Task: estimate the DFT (r2SCAN) result for a Mo contact on InGaAs₂(001).
Answer: interfacial energy γ 1.26 J/m2

Q: What does DFT (r2SCAN) give for Er3Si5 on GaP(110)?
A: The interfacial energy γ is -0.165 J/m2.

Q: What does DFT (r2SCAN) give for a CoSi₂ contact on BP(110)?
A: The interfacial energy γ is 1.77 J/m2.

Task: estimate the DFT (r2SCAN) result for a Hf contact on CdSe(0001̄).
Answer: interfacial energy γ -0.727 J/m2

Task: estimate the DFT (r2SCAN) result for In on CdSe(10-10).
Answer: interfacial energy γ -0.113 J/m2

Q: What does DFT (r2SCAN) give for Nb on Si(110)?
A: The interfacial energy γ is -0.142 J/m2.

Q: What does DFT (r2SCAN) give for a ZrSi₂ contact on CdS(0001)?
A: The interfacial energy γ is -0.917 J/m2.

Task: estimate the DFT (r2SCAN) result for Ti5Ge3 on ZnTe(110).
Answer: interfacial energy γ 0.865 J/m2

Q: What does DFT (r2SCAN) give for a ZrC contact on ZnTe(001)?
A: The interfacial energy γ is 0.319 J/m2.

Q: What does DFT (r2SCAN) give for an YGe contact on Ge(100)?
A: The interfacial energy γ is 0.641 J/m2.

Task: estimate the DFT (r2SCAN) result for a Gd₃Si₅ contact on BeTe(001).
Answer: interfacial energy γ -0.555 J/m2

Q: What does DFT (r2SCAN) give for a Lu contact on InAs(100)?
A: The interfacial energy γ is -2.66 J/m2.

Q: What does DFT (r2SCAN) give for ZrGe2 on In2AsP(001)?
A: The interfacial energy γ is -0.182 J/m2.

Q: What does DFT (r2SCAN) give for a RhGe contact on CdSe(101̄0)?
A: The interfacial energy γ is 1.17 J/m2.

Q: What does DFT (r2SCAN) give for Ti3SiC2 on In2AsP(001)?
A: The interfacial energy γ is -0.786 J/m2.

Task: estimate the DFT (r2SCAN) result for a ScSi contact on Cd₂SeTe(001).
Answer: interfacial energy γ -0.335 J/m2